crystal & symmetry & case & functional & remark & average electron effective mass [m0] \\
\hline
h-BN & P6$_3$/mmc & - & GLLB-SC & - & 0.67 \\
HfCl4 & P2/c & - & PBE+D3(BJ) & - & 2.74 \\
HfZrSe$_4$ & P-3m1 & - & rev-vdW-DF2 & doubtful: the gap is so narrow that the bands may be inverted & 0.45 \\
B1 NaBr & - & at 6 GPa & DFT (r2SCAN) & - & 0.31 \\
Pb$_2$BiNbO$_6$ & Amm2 & - & r2SCAN+rVV10 & - & 0.56 \\
SiMoN$_2$H$_4$ & Amm2 & - & DFT (LDA) & - & 1.69 \\
HfZrO$_4$ & Pc & +1% uniaxial strain along [001] & DFT (PBE) & doubtful: differences from other cells or methods may come from unequal k-meshes, smearings or other settings & 1.80 \\
Ba$_3$ZrTi$_2$O$_9$ & P4mm & - & DFT (PBEsol) & - & 0.63 \\
MgZn$_4$O$_5$ & R-3m & +1.12% shear strain between [0001] and [11-20] & DFT (PBE) & - & 0.20 \\
Al2AsSb & R3m & - & DFT (PBEsol) & - & 0.08 \\
In2ScAl2N5 & R3m & - & DFT (LDA) & - & 0.22 \\
Cs$_3$ZnCl$_5$ & I4/mcm & +1% uniaxial strain along [100] & DFT (PBE) & - & 0.42 \\
PdSeO4 & C2/c & +2.4% shear strain between [100] and [010] & DFT (PBEsol) & doubtful & 1.96 \\
TiSiO$_4$ & R3m & - & DFT (PBE) & doubtful & 3.45 \\
double perovskite Ca$_3$WO$_6$ & - & +1.6% biaxial strain in the (001) plane, other dimensions held & DFT (PBE) & - & 1.14 \\
SnPtS$_4$ & - & two-dimensional structure, +2% uniaxial strain along a shortest lattice vector & DFT (LDA) & - & 0.50 \\
ZrPCl & P-4m2 & at 2 GPa & vdW-DF-cx & - & 0.20 \\
CdSn5O6 & Cm & - & DFT (PBE) & - & 0.57 \\
Cd$_2$TiSnO$_6$ & R3 & +2% biaxial strain in the (0001) plane & GLLB-SC & - & 0.38 \\
CaSrSn2O6 & P4/mmm & at 4 GPa & RPBE & - & 0.22 \\
cubic RbPbBr$_3$ & - & - & WC & - & 0.19 \\
NaLiSe$_2$ & P6$_3$/mmc & - & DFT (PBEsol) & - & 0.28 \\
Ba$_2$CaTeO$_6$ & Fm-3m & at 12 GPa & r2SCAN+SOC & - & 0.52 \\
AsCl$_3$ & - & two-dimensional structure & DFT (LDA) & - & 0.62 \\
Ge$_4$SSe$_2$Te & Pm & - & DFT (LDA) & - & 0.33 \\
Mg2SiGeO6 & Cm & +3.38% shear strain between [010] and [100] & DFT (LDA) & - & 0.37 \\
Ca$_2$HgGa$_2$O$_6$ & R-3m & - & DFT (PBEsol) & - & 0.22 \\
SnWO$_5$ & C2 & - & DFT (r2SCAN) & - & 1.30 \\
RbLaAu$_4$O$_8$ & I-4 & -3.6% biaxial strain in the (001) plane, other dimensions held & DFT (PBEsol) & doubtful: the k-points may have missed a band edge, or a crossing of bands & 1.14 \\
La2YAl3O9 & P-3m1 & +1.6% uniaxial strain along [11-20] & DFT (LDA) & - & 0.51 \\
Ge2ZrSnO6 & R3m & - & revTPSS & - & 0.69 \\
Ga$_2$SeS & P6$_3$mc & - & PBEsol+D3(BJ) & - & 0.44 \\